DFT results

TaAl3 (space group Cmmm), W substituting for Ta, 1 in 9 by SCAN (remark: doubtful: it includes the strain energy of another functional's geometry) -> substitutional energy 0.7 eV